Computed values

At the PBEsol level, Sc2Ni6Ge (space group C2/m, #12) shows a formation energy of -0.49 eV per atom.
According to optPBE-vdW, the (10-10) surface of Sc2Rh4ZnSn (space group R-3m) (5.1 Å film) (remark: doubtful: it includes the strain energy of another functional's geometry) has a surface energy of 1.79 J/m².
At the AM05 level, AuSbTe2 (space group Cmmm, #65) shows a density of states within about 0.4 eV of the Fermi level of 0.484 states/eV per atom.
At the EAM (force field) level, Co6CuAg (space group Pmm2, #25) shows a transverse speed of sound in a polycrystal of 2.353 km/s and an elastic Debye temperature of 343.6 K.
According to LDA, Nb2VAu (space group P4/mmm) has a density of states within about 0.2 eV of the Fermi level of 0.920 states/eV per atom and a mean Fermi velocity of 3.753 10⁵ m/s.
At the r²SCAN level, a neutral Pt-on-Al antisite in PtPdAgAl (space group P4mm) (32-atom cell) (remark: doubtful: the result may have an error that comes from the set-up or the analysis) shows a mean outward shift of the defect site's first shell of neighbours of 0.038 Å.
At the PET-OMat-S+D3(BJ) (machine-learned potential) level, HgPtCl6 (space group C2/m) shows a lowest optical phonon at the zone centre (negative if imaginary) of 40.97 cm⁻¹.
At the PBEsol+DMFT level, the neutral oxygen vacancy (next to 2 Cu) in Ba3RuCu2O9 (space group P-3m1, #164) (30-atom cell) shows a largest lasting moment of a d shell in the paramagnet of 1.657 μB and a largest instantaneous moment of a d shell of 2.221 μB.
According to r²SCAN, a neutral titanium-on-germanium antisite defect in Ti6Ge2Si (space group P31m, #157) (54-atom cell) has a mean outward shift of the defect site's first shell of neighbours of 0.049 Å and a largest shift of a host atom of 0.120 Å.
In the lab, GeS2 (phase not stated) shows a band gap of 3.4 eV. At the r²SCAN level, GeS2 (space group Fdd2) shows a calculated widest gap near the Fermi level of 2.824 eV and a calculated gap between filled and empty levels of 2.824 eV.
According to HSE06, La4Al3InSe8 (space group Cm) has a density of 5.715 g/cm³, a mean distance to the nearest neighbour of 2.651 Å, a lattice constant a of 11.85 Å, a lattice constant b of 8.417 Å, a lattice constant c of 9.983 Å and a β of the conventional cell of 126.2 °.
At the N12 level, Nb3V3Pt2 (space group R32, #155) (remark: doubtful: it includes the strain energy of another functional's geometry) shows a formation energy of -0.36 eV per atom.